First-principles data

chlorinated m-HfO$_2$($\bar{1}$11) (2.3 terminal Cl/nm², 6.9 bridging Cl/nm²), reaction Cl* + Hf(NEtMe)4 → NEtMe* + HfCl(NEtMe)3 (Hf(NEtMe)4 = tetrakis(ethylmethylamido)hafnium), surface cell area 1.31 nm², p = 10 Pa
functional: transition-state theory on r2SCAN+rVV10
remark: this method missed its lab check on sticking probabilities; includes the strain of a crowded layer
Arrhenius activation energy of the reaction from the adsorbed state (250 °C): 1.66 eV
log10 of the prefactor of the reaction from the adsorbed state in s⁻¹ (250 °C): 9.6
log10 of the rate constant of the reaction from the adsorbed state in s⁻¹ (250 °C): -6.5
log10 of the reverse rate constant in s⁻¹ (250 °C): -4.6
log10 of the reaction probability per collision (250 °C): -18.8

clean tungsten (110) surface, reaction Hf(NMe2)4 → C8H23HfN4* + H* (by C-H scission; Hf(NMe2)4 = tetrakis(dimethylamido)hafnium) at a full inhibitor layer of dichlorodimethylsilane (bound by SiMe2Cl2 → SiC2H6* + 2 Cl*; 2.0 per nm²), surface cell area 1.48 nm², p = 10 Pa
functional: transition-state theory on r2SCAN+rVV10
remark: not checked against measurements; the inhibitors move aside, over an unknown barrier; with estimated vibrations
Arrhenius activation energy of the reaction from the adsorbed state (250 °C): 0.33 eV
log10 of the prefactor of the reaction from the adsorbed state in s⁻¹ (250 °C): 8.5
log10 of the rate constant of the reaction from the adsorbed state in s⁻¹ (250 °C): 5.3
log10 of the reverse rate constant in s⁻¹ (250 °C): 6.3
log10 of the reaction probability per collision (250 °C): -6.6

pristine (100) surface of TiN, reaction CH3O3S* + H2 → MeSO3H + H* at a full inhibitor layer of methanesulfonic acid (bound by MeSO3H → CH3SO3* + ½ H2; 5.6 per nm²), surface cell area 1.78 nm², p = 10 Pa
functional: transition-state theory on r2SCAN+rVV10
remark: this method missed its lab check on layers' densities and losses
Arrhenius activation energy of the reaction from the adsorbed state (250 °C): 2.63 eV
log10 of the prefactor of the reaction from the adsorbed state in s⁻¹ (250 °C): 10.3
log10 of the rate constant of the reaction from the adsorbed state in s⁻¹ (250 °C): -15.0
log10 of the reverse rate constant in s⁻¹ (250 °C): 9.3
Arrhenius activation energy of desorption of the gaseous product (250 °C): 1.19 eV
log10 of the prefactor of desorption of the gaseous product in s⁻¹ (250 °C): 19.9

clean ruthenium (0001) surface, reaction [C2H3O2]* + CoCp(CO)2 → [C2H3O2]Co(C5H5)(CO)* + CO (CoCp(CO)2 = dicarbonyl(cyclopentadienyl)cobalt) at a full inhibitor layer of acetic acid (bound by AcOH → C2H3O2* + ½ H2; 7.6 per nm²), surface cell area 1.57 nm², p = 10 Pa
functional: transition-state theory on r2SCAN+rVV10
remark: not checked against measurements; its electronic state is in doubt; with estimated vibrations
Arrhenius activation energy of the reaction from the adsorbed state (250 °C): 2.37 eV
log10 of the prefactor of the reaction from the adsorbed state in s⁻¹ (250 °C): 11.6
log10 of the rate constant of the reaction from the adsorbed state in s⁻¹ (250 °C): -11.2
log10 of the reverse rate constant in s⁻¹ (250 °C): 10.3
log10 of the reaction probability per collision (250 °C): -24.9

amorphous SiO2 with 4.1 OH per nm², reaction [C8H17O3P]H* + Ru(EtCp)2 → [C8H17O3P]Ru(EtCp)* + EtCpH (Ru(EtCp)2 = bis(ethylcyclopentadienyl)ruthenium) at a full inhibitor layer of octylphosphonic acid (bound by OctPO3H2 + OH* → PC8H18O3* + H2O; 4.1 per nm²), less one molecule per cell,, 1.45 nm² cell, gas at 10 Pa
functional: transition-state theory on rev-vdW-DF2//r2SCAN+rVV10
remark: not checked against measurements; a higher saddle may lie on the way; from a constrained structure, not a true saddle; one patch of a glass that a learned potential made; the reference layer relaxed to a lower form; the slab has a lower form; with estimated vibrations
Arrhenius activation energy of the reaction from the adsorbed state (250 °C): 3.06 eV
log10 of the rate constant of the reaction from the adsorbed state in s⁻¹ (250 °C): -18.4
log10 of the reverse rate constant in s⁻¹ (250 °C): 8.3